First-principles data

Cs2CuBr2Cl2 (space group Cmce) by r²SCAN+rVV10 -> n-type DOS effective mass 6.9 mₑ, 300 K effective density of conduction-band states NC 4.5e+20 per cm³, separation between the lowest conduction band and the next one of the same spin 0.00 eV, ΔE from CBM to opposite-spin CBM 3.21 eV, valence-band hole effective mass 2.7 mₑ, density of states effective mass of holes 2.3 mₑ
NbEu3O6 (space group No. 14) by DFT-r2SCAN -> Eu 5d electron count per atom (filled states) 0.9, centroid of the occupied Eu 5d PDOS (E_VBM = 0) -4.94 eV, Eu 4f electron count per atom (filled states) 6.7, centroid of the occupied Eu 4f PDOS (E_VBM = 0) -0.46 eV, Nb 4d electron count per atom (filled states) 2.5, centroid of the occupied Nb 4d PDOS (E_VBM = 0) -6.10 eV
HAsTeO5 (space group No. 14) by DFT-HSE06 -> calculated bandgap energy 4.6 eV
LiBr·2H2O (space group No. 14) by r²SCAN+rVV10 -> dNN(O–H) 0.97 Å, dNN(Li–O) 2.05 Å, dNN(H–Br) 2.25 Å